DFT results

According to ωB97M-V//ωB97X-D3(BJ), gaseous CoCl3 (name: cobalt trichloride) has a Co 3d contribution to the orbital occupied by the extra electron at the optimized anion geometry of 87 %, a Cl 3p contribution to the orbital occupied by the extra electron at the optimized anion geometry of 13 % and an rms radius of the added electron's orbital at the anion equilibrium geometry of 1.1 Å. According to ωB97M-V//ωB97X-D3(BJ), gaseous Co(CO)(NO)(NCMe) (name: (acetonitrile)(carbonyl)(nitrosyl)cobalt) (remark: spin-contaminated; the ion is at best metastable) has a Co 3d contribution to the orbital occupied by the extra electron at the optimized anion geometry of 65 %, a C 2p contribution to the orbital occupied by the extra electron at the optimized anion geometry of 17 %, a N 2p contribution to the orbital occupied by the extra electron at the optimized anion geometry of 7 %, a proportion of the additional electron's orbital in the relaxed negative ion not described by the free atoms' occupied shells of 6 % and an rms radius of the added electron's orbital at the anion equilibrium geometry of 1.6 Å. According to ωB97M-V//ωB97X-D3(BJ), gaseous CoF4 (name: cobalt tetrafluoride) has a Co 3d contribution to the orbital occupied by the extra electron at the optimized anion geometry of 75 %, a F 2p contribution to the orbital occupied by the extra electron at the optimized anion geometry of 24 % and an rms radius of the added electron's orbital at the anion equilibrium geometry of 1.1 Å. According to ωB97M-V//ωB97X-D3(BJ), gaseous CoMe(CO)3 (name: tricarbonyl(methyl)cobalt) has a Co 3d contribution to the orbital occupied by the extra electron at the optimized anion geometry of 70 %, a C 2p contribution to the orbital occupied by the extra electron at the optimized anion geometry of 13 %, an O 2p contribution to the orbital occupied by the extra electron at the optimized anion geometry of 7 %, a C 2s contribution to the orbital occupied by the extra electron at the optimized anion geometry of 4 % and an rms radius of the added electron's orbital at the anion equilibrium geometry of 1.4 Å.